DFT results

Compound; System; Method; Remark; Result
theta-phase CuAl2, (101)[010] symmetric tilt GB, Al on Cu site; one antisite atom per 0.92 nm²; PBEsol; "not checked against measurements; a lower structure of the clean boundary exists"; embrittling potency per antisite atom in the Rice-Wang model, in the sign convention negative = embrittler and positive = cohesion enhancer, for the most stable site on either fracture surface -0.57 eV
substitutional Sc on Al sites at the Al3Sc(111)/TaN(0001) interface (WC-type TaN, N-terminated); single antisite per 0.87 nm², domain-matched 1:4 in surface cells, rotated 0°, residual strain of -1.6% and -1.6% in the TaN; r2SCAN; "this method missed its lab check; an idealized interface, with no sites tried inside the TaN; the conductor would break within itself first; the fracture surfaces are metastable"; "Rice–Wang change in the work of separation per antisite atom on the TaN fracture surface (negative if embrittling) -2.90 eV; areal change in work of separation, antisite atom on the TaN fracture surface -0.54 J/m^2"
Si substituting for Co at the coincidence interface of Si-terminated CoSi2(111) with Ru(0001); one antisite per 0.86 nm² of interface, 7:13 surface-cell match, rotation angle 5.2°, Ru under 2% and 2% in-plane strain; PBEsol; "the same calculation in r2SCAN missed its lab check; an idealized interface, with no sites tried inside the Ru; the conductor would break within itself first"; Rice–Wang ΔW_sep per antisite atom, antisite on the Ru fracture surface, negative means embrittling 0.13 eV
Al replacing Rh at the coincidence interface of RhAl(110) with O-terminated α-quartz SiO2(0001); single antisite per 1.25 nm², domain-matched 10:6 in surface cells, rotated 0°, residual strain of 0.9% and -1.1% in the SiO2; PBEsol; "the same calculation in r2SCAN missed its lab check; an idealized interface, with no sites tried inside the SiO2; the partner has distorted; the conductor would break within itself first; the fracture surfaces are metastable; the bare oxygen-rich face may have a lower form"; Rice–Wang change in the work of separation per antisite atom on the RhAl fracture surface (negative if embrittling) 0.85 eV
Al replacing Ni at the coincidence interface of NiAl(110) with O-terminated α-quartz SiO2(0001); single antisite per 1.74 nm², domain-matched 15:8 in surface cells, rotated 30°, residual strain of 2.9% and 0.8% in the SiO2; RPBE; "the same calculation in r2SCAN missed its lab check; an idealized interface, with no sites tried inside the SiO2; the partner has distorted; the conductor would break within itself first; the fracture surfaces are metastable; the bare oxygen-rich face may have a lower form"; Rice–Wang change in the work of separation per antisite atom on the NiAl fracture surface (negative if embrittling) -0.28 eV
Si substituting for Co at the coincidence interface of Si-terminated CoSi2(111) with N-terminated WC-type TaN(0001); one antisite atom per 0.86 nm², matched at 7:12 surface cells, rotated by 10.9°, TaN strained by -2.2% and -2.2%; PBEsol; "the same calculation in r2SCAN missed its lab check; an idealized interface, with no sites tried inside the TaN; a lower structure may exist; the clean interface may be only metastable; the conductor would break within itself first; the fracture surfaces are metastable"; Rice–Wang change in the work of separation per antisite atom on the CoSi2 fracture surface (negative if embrittling) -0.26 eV
Co substituting for Si at the coincidence interface of B20 CoSi(001) with Ru(0001); one antisite per 0.96 nm² of interface, 5:15 surface-cell match, rotation angle 11.6°, Ru under 2.5% and -1.4% in-plane strain; PBEsol; "the same calculation in r2SCAN missed its lab check; an idealized interface, with no sites tried inside the Ru; the interface was relaxed in a higher electronic state; the conductor would break within itself first"; Rice–Wang change in the work of separation per antisite atom on the CoSi fracture surface (negative if embrittling) 0.18 eV
Co substituting for Si at the coincidence interface of B20 CoSi(001) with Ta-terminated WC-type TaN(0001); single antisite per 1.54 nm², domain-matched 8:21 in surface cells, rotated 0°, residual strain of -0.5% and -1.5% in the TaN; RPBE; "the same calculation in r2SCAN missed its lab check; an idealized interface, with no sites tried inside the TaN; the interface was relaxed in a higher electronic state; the host has moments that may be an artifact; the conductor would break within itself first"; Rice–Wang change in the work of separation per antisite atom on the TaN fracture surface (negative if embrittling) 1.35 eV
Si substituting for Co at the coincidence interface of B20 CoSi(001) with Ti(0001); one antisite per 1.15 nm² of interface, 6:15 surface-cell match, rotation angle 0°, Ti under 3.4% and -0.5% in-plane strain; RPBE; "the same calculation in r2SCAN missed its lab check; an idealized interface, with no sites tried inside the Ti; the partner has distorted; a lower, rearranged form isn't counted; the interface was relaxed in a higher electronic state; the conductor would break within itself first"; Rice–Wang ΔW_sep per antisite atom, antisite on the Ti fracture surface, negative means embrittling -0.73 eV
Si substituting for Mo at the coincidence interface of tetragonal MoSi2(110) with bcc Ta(110); one antisite per 1.06 nm² of interface, 3:7 surface-cell match, rotation angle 24.7°, Ta under 1.4% and -3.1% in-plane strain; RPBE; "the same calculation in r2SCAN missed its lab check; an idealized interface, with no sites tried inside the Ta; the conductor would break within itself first"; Rice–Wang change in the work of separation per antisite atom on the MoSi2 fracture surface (negative if embrittling) -1.31 eV
Co substituting for Si at the coincidence interface of Si-terminated CoSi2(111) with Ti(0001); one antisite atom per 0.86 nm², matched at 7:12 surface cells, rotated by 10.9°, Ti strained by -2.2% and -2.2%; r2SCAN; "this method missed its lab check; an idealized interface, with no sites tried inside the Ti; the partner has distorted; the host has moments that may be an artifact; the interface was relaxed in a higher electronic state; the conductor would break within itself first"; "Rice–Wang ΔW_sep per antisite atom, antisite on the Ti fracture surface, negative means embrittling 0.98 eV; change in the work of separation per area (antisite atom on the Ti fracture surface) 0.18 J/m²"
Si occupying Co sites at the coincidence-lattice interface of B20-structured CoSi(001) against Ti-terminated TiN(111); single antisite per 1.15 nm², domain-matched 6:15 in surface cells, rotated 0°, residual strain of 1.5% and -2.4% in the TiN; PBEsol; "the same calculation in r2SCAN missed its lab check; an idealized interface, with no sites tried inside the TiN; the interface was relaxed in a higher electronic state; the conductor would break within itself first"; Rice–Wang change in the work of separation per antisite atom on the TiN fracture surface (negative if embrittling) -0.44 eV
Ni substituting for Si at the coincidence interface of Pnma NiSi(010) with two sheets of graphene; 1.13 nm² per antisite atom, surface-cell ratio 4:21, rotation angle 12.6°, 2.4% and 1% strain applied to graphene; RPBE+D4; "the same calculation in r2SCAN missed its lab check; an idealized interface, with no sites tried inside the graphene"; Rice–Wang change in the work of separation per antisite atom on the NiSi fracture surface (negative if embrittling) 0.03 eV
Si replacing Ti at the (131) twin boundary in C54-phase TiSi2; one antisite atom per 0.73 nm², with a the shortest axis and c the longest; PBEsol; not checked against measurements; embrittling potency per antisite atom in the Rice-Wang model, in the sign convention negative = embrittler and positive = cohesion enhancer, for the most stable site on either fracture surface -1.84 eV
Co substituting for Si at the coincidence interface of Si-terminated CoSi2(111) with two sheets of graphene; 1.10 nm² per antisite atom, surface-cell ratio 3:7, rotation angle 10.9°, 0.1% and 0.1% strain applied to graphene; r2SCAN+rVV10; "the same calculation in r2SCAN missed its lab check; an idealized interface, with no sites tried inside the graphene"; "Rice–Wang change in the work of separation per antisite atom on the CoSi2 fracture surface (negative if embrittling) -0.03 eV; areal change in work of separation, antisite atom on the CoSi2 fracture surface 0.00 J/m^2"
Sc substituting for Al at the Σ5 (210)[001] symmetric tilt grain boundary in L1_2-Al3Sc; one antisite atom per 1.12 nm²; RPBE; not checked against measurements; embrittling potency per antisite atom in the Rice-Wang model, in the sign convention negative = embrittler and positive = cohesion enhancer, for the most stable site on either fracture surface -0.17 eV
substitutional Al at the Ni site of the Σ5 (210)[001] symmetric tilt grain boundary in CsCl-type NiAl; one antisite atom per 0.73 nm²; PBEsol; not checked against measurements; embrittling potency per antisite atom in the Rice-Wang model, in the sign convention negative = embrittler and positive = cohesion enhancer, for the most stable site on either fracture surface -1.12 eV
Si substituting for Co at the coincidence interface between O-terminated α-quartz SiO2(0001) and B20 CoSi(001); single antisite per 1.54 nm², domain-matched 8:7 in surface cells, rotated 0°, residual strain of 2.9% and 1.8% in the SiO2; r2SCAN; "this method missed its lab check; an idealized interface, with no sites tried inside the SiO2; the partner has distorted; the host has moments that may be an artifact; the interface was relaxed in a higher electronic state; the conductor would break within itself first; the fracture surfaces are metastable; the bare oxygen-rich face may have a lower form"; "Rice–Wang change in the work of separation per antisite atom on the CoSi fracture surface (negative if embrittling) -0.29 eV; areal change in work of separation, antisite atom on the CoSi fracture surface -0.03 J/m^2"
Rh substituting for Al at the Σ3 (112)[1-10] symmetric tilt grain boundary in CsCl-type RhAl; one antisite atom per 0.87 nm²; PBEsol; not checked against measurements; embrittling potency per antisite atom in the Rice-Wang model, in the sign convention negative = embrittler and positive = cohesion enhancer, for the most stable site on either fracture surface 0.97 eV
substitutional W on Si sites at the WSi2(110)/TiN(111) interface (tetragonal WSi2, N-terminated TiN); single antisite per 0.71 nm², domain-matched 4:9 in surface cells, rotated 0.2°, residual strain of 1.2% and 0.4% in the TiN; PBEsol; "the same calculation in r2SCAN missed its lab check; an idealized interface, with no sites tried inside the TiN"; Rice–Wang change in the work of separation per antisite atom on the TiN fracture surface (negative if embrittling) 0.64 eV
Ti substituting for Si at the coincidence interface of C54 TiSi2(001) with bcc Ta(110); one antisite atom per 1.18 nm², matched at 6:15 surface cells, rotated by 10.7°, Ta strained by 1.6% and 0.2%, with a the shortest axis and c the longest; RPBE; "the same calculation in r2SCAN missed its lab check; an idealized interface, with no sites tried inside the Ta; the conductor would break within itself first"; Rice–Wang ΔW_sep per antisite atom, antisite on the Ta fracture surface, negative means embrittling 2.77 eV
atom of ruthenium replacing aluminum at the coincidence interface joining the (110) face of RuAl to the (0001) face of titanium; one antisite per 1.26 nm² of interface, 10:18 surface-cell match, rotation angle 5.3°, Ti under -2.2% and -4.2% in-plane strain; RPBE; "the same calculation in r2SCAN missed its lab check; an idealized interface, with no sites tried inside the Ti; a lower structure may exist; a lower, rearranged form isn't counted; the conductor would break within itself first"; Rice–Wang ΔW_sep per antisite atom, antisite on the Ti fracture surface, negative means embrittling 1.28 eV
Ti substituting for Si at the coincidence interface of C54 TiSi2(001) with Ti-terminated TiN(111); one antisite per 1.38 nm² of interface, 7:19 surface-cell match, rotation angle 4.2°, TiN under -3.1% and -3.6% in-plane strain, a shortest, c longest; PBEsol; "the same calculation in r2SCAN missed its lab check; an idealized interface, with no sites tried inside the TiN; a lower, rearranged form isn't counted; the host has moments that may be an artifact; the interface was relaxed in a higher electronic state; the conductor would break within itself first"; Rice–Wang change in the work of separation per antisite atom on the TiSi2 fracture surface (negative if embrittling) -0.76 eV
atom of aluminum replacing scandium at the coincidence interface joining the (111) face of Al3Sc to the (0001) face of ruthenium; one antisite per 0.87 nm² of interface, 3:13 surface-cell match, rotation angle 16.1°, Ru under 2.7% and 2.7% in-plane strain; RPBE; "the same calculation in r2SCAN missed its lab check; an idealized interface, with no sites tried inside the Ru; the conductor would break within itself first"; Rice–Wang ΔW_sep per antisite atom, antisite on the Ru fracture surface, negative means embrittling 0.85 eV